Simulation summary

Q: What does WC give for CuAu-ordered Ga2AsP (P-4m2)?
A: The formation energy referenced to the F$\bar{4}$3m phases of GaP and GaAs is 7.078 meV atom⁻¹.